DFT results

Crystal & Space group & Functional & Result \\
\hline
C₉H₁₉ClN₂O₂S₂Si & Pc & r2SCAN+rVV10 & electrons per atom (filled shells, Cl 3p) 5.7; band centre from the valence band top (filled shells, Cl 3p) -0.47 eV \\
VRh3Pt12 & P4/mmm & DFT (r2SCAN) & electrons per atom (filled shells, V 3d) 3.7; band centre from the Fermi level (filled shells, V 3d) -2.31 eV; electrons per atom (filled shells, Rh 4d) 8.2; band centre from the Fermi level (filled shells, Rh 4d) -2.56 eV; electrons per atom (filled shells, Pt 5d) 8.9; band centre from the Fermi level (filled shells, Pt 5d) -3.72 eV \\